| Compound | Space group | Functional | Second-order elastic constant C13 [GPa] | Second-order elastic constant C33 [GPa] | Second-order elastic constant C44 [GPa] | Polycrystalline Poisson's ratio ν (Hill average) | Speed of sound (longitudinal, polycrystalline) [km/s] | Polycrystalline shear wave velocity [km/s] |
|---|---|---|---|---|---|---|---|---|
| In2SnS | No. 166 | PBEsol | 44.47 | 62.38 | 21.34 | 0.411 | 3.141 | 1.218 |